DFT results

According to LAK on r2SCAN geometries, an In atom (bonded to 6 O; 3.94 Å from the defect) at interstitial H (charge +1; as a hydroxyl; nearest metals Zn at 2.4 Å, Zn at 2.5 Å, In at 2.6 Å, Zn at 2.6 Å and Zn at 3.0 Å) in amorphous indium zinc oxide with an atomic In:Zn ratio of 2:1 (remark: such values missed their lab check, which had only other elements; a learned potential made the glass) has a ¹¹⁵In quadrupolar coupling constant C_Q of -230 MHz.
According to r2SCAN+rVV10//rev-vdW-DF2, solid La(C9H15O2)3(bipy) (C9H15O2 has SMILES CC(C)C(=O)C=C([O-])C(C)C) (molecular solid in P-1, primitive cell of 4 formula units, assumed to pack like the corresponding erbium compound) (remark: the same calculation in rev-vdW-DF2 missed its lab check on differences between like compounds) has a sublimation energy at 0 K without ZPE of 205.9 kJ mol⁻¹ and a ΔH_subl at 298 K (est., static energy less 2RT) of 200.9 kJ mol⁻¹.